Calculations on a MnP-type platinum silicide(100) slab (d_slab = 8.4 Å) with PBEsol yield a work function of 5.01 eV. As measured, PtSi (Pnma) has a work function of 5.4 eV (300 K).
Calculations on a sheet of MoReSe4 (space group Cm) (2 layers) with LDA yield a work function of 4.48 eV.
Calculations on a (100)-oriented film of indium(III) antimonide (InSb) (thickness ≈ 8 Å) with PBEsol yield a work function of 4.47 eV.
Calculations on a face-centered cubic ruthenium metal(110) slab (d_slab = 8.0 Å) with PBE yield a work function of 4.35 eV. When Ru (hcp, P63/mmc) is measured, the work function is 4.68 eV (polycrystal).